Simulation summary

rhombohedral In2SeS2 (space group No. 166); r²SCAN; energy of formation: -0.70 eV/atom